In on Al's site near the interface of amorphous Al2O3 on amorphous InGa3Zn2O8, 5.2 Å into the amorphous Al2O3 from interface 1, at a site bonded to 6 O; HSE06 (remark: one site in one model; shallow levels aren't counted; a stable charge may be missing); equilibrium charge state over the entire bandgap of amorphous InGa3Zn2O8: 0.00 e